With r2SCAN+U + spin-orbit coupling, we obtain for electrons in the conduction band of majindeite (Mg2Mo3O8) (remark: The electrons are so heavy that they may hop rather than move in bands, which the calculation assumes) a peak thermoelectric power factor per relaxation time at room temperature of 13 ×10¹⁰ W/(m K² s), a peak thermoelectric power factor per relaxation time at 600 K of 10 ×10¹⁰ W/(m K² s) and a peak thermoelectric power factor per relaxation time at 900 K of 8.8 ×10¹⁰ W/(m K² s).